Simulation summary

GLLB-SC run on Pb2ZrHfO6 (#160), +1.6% axial strain along [0001] at fixed cross-section finished: reciprocal of the direction-averaged inverse hole effective mass = 1.063 m₀
r2SCAN meta-GGA run on YScInN3 (#156) (remark: doubtful) finished: reciprocal of the direction-averaged inverse hole effective mass = 0.434 m₀
DFT (PBE) run on HfSnZr2O6Se2 (#42) finished: reciprocal of the direction-averaged inverse hole effective mass = 0.727 m₀
r2SCAN meta-GGA run on Sr2HfSnO6 (#123), under 2 GPa (remark: doubtful) finished: reciprocal of the direction-averaged inverse hole effective mass = 1.335 m₀
DFT (PBEsol) run on ordered Ge0.375Si0.625 (#38) (remark: doubtful: the gap is so narrow that the bands may be inverted) finished: reciprocal of the direction-averaged inverse hole effective mass = 0.163 m₀
vdW-DF-cx run on strontium selenogallate (#66) (remark: doubtful) finished: reciprocal of the direction-averaged inverse hole effective mass = 0.668 m₀
DFT (PBEsol) run on Cs2LiAlH6 (Fm-3m) finished: reciprocal of the direction-averaged inverse hole effective mass = 0.736 m₀, polycrystalline shear modulus in the Voigt-Reuss-Hill approximation = 9.46 GPa, modulus of elasticity (Hill average) = 25.51 GPa, C11 = 28.34 GPa, C12 = 27.93 GPa
DFT (PBE) run on Ba3ZnP2O (#123) finished: reciprocal of the direction-averaged inverse hole effective mass = 0.334 m₀
GFN1-xTB (tight binding) run on 27R-silicon carbide (#160), (0001) biaxial strain, ε = -0.5% finished: reciprocal of the direction-averaged inverse hole effective mass = 0.926 m₀; vs observed: unstrained SiC (6H, P63mc): hole mass 1 m_e (single overall value)
DFT (PBEsol) run on KLaSn2O6 (P4/mmm) (remark: doubtful) finished: reciprocal of the direction-averaged inverse hole effective mass = 2.334 m₀
LAK run on PbGeSSe (Pmc21), -1% biaxial strain in the (010) plane (remark: doubtful: it relaxed to a cell whose proportions differ from the given one's by over 8%) finished: reciprocal of the direction-averaged inverse hole effective mass = 1.291 m₀, E_strain = 0.711 meV atom⁻¹, avg. in-plane stress (+ = tension) = -0.424 GPa
r2SCAN meta-GGA run on ordered Sc0.75In0.25N (#12), (001) biaxial strain, ε = +0.75% finished: reciprocal of the direction-averaged inverse hole effective mass = 0.600 m₀
DFT (PBE) run on KBiHf2O6 (#25), -1.5% uniaxial deformation along [100] (remark: doubtful) finished: reciprocal of the direction-averaged inverse hole effective mass = 1.711 m₀
DFT (PBEsol) run on ordered GeS0.5Te0.5 (#8), +2.4% axial strain along [100] at fixed cross-section (remark: doubtful) finished: reciprocal of the direction-averaged inverse hole effective mass = 0.099 m₀
DFT (PBE) run on KGaSe2 (#122) finished: reciprocal of the direction-averaged inverse hole effective mass = 0.596 m₀, C11 = 55.92 GPa, C12 = 18.97 GPa, C13 = 17.54 GPa, C33 = 20.75 GPa
DFT (PBEsol) run on BaNCSCl (P21/m) (remark: doubtful) finished: reciprocal of the direction-averaged inverse hole effective mass = 2.663 m₀
SCAN run on WSSe (#187), (0001) biaxial strain, ε = -2% finished: reciprocal of the direction-averaged inverse hole effective mass = 0.619 m₀
DFT (PBEsol) run on BeZnS2 (R3m), +2% biaxial strain in the (0001) plane finished: reciprocal of the direction-averaged inverse hole effective mass = 0.493 m₀, E_strain = 7.119 meV atom⁻¹, avg. in-plane stress (+ = tension) = 3.331 GPa
r2SCAN+D3(BJ)-ATM+SOC run on Li2ZrTeO6 (#146), (0001) biaxial strain, ε = +1.6% (remark: doubtful) finished: reciprocal of the direction-averaged inverse hole effective mass = 2.248 m₀
DFT (PBEsol) run on InGaAl2Sb4 (Pm), -1% uniaxial strain along [001] (remark: doubtful: the gap is so narrow that the bands may be inverted) finished: reciprocal of the direction-averaged inverse hole effective mass = 0.088 m₀
DFT-LDA run on YInGa2Al2P6 (#8) finished: reciprocal of the direction-averaged inverse hole effective mass = 0.767 m₀
DFT (PBE) run on Ga2AlN3 (#8), (100) biaxial strain, ε = -1.5% finished: reciprocal of the direction-averaged inverse hole effective mass = 0.552 m₀, E_strain = 5.683 meV atom⁻¹, avg. in-plane stress (+ = tension) = -5.329 GPa
r2SCAN+rVV10 run on K4ZnHgCl8 (Pm) (remark: doubtful) finished: reciprocal of the direction-averaged inverse hole effective mass = 1.377 m₀
DFT (PBEsol) run on anti-Ruddlesden-Popper Sr4Sb2O finished: reciprocal of the direction-averaged inverse hole effective mass = 0.260 m₀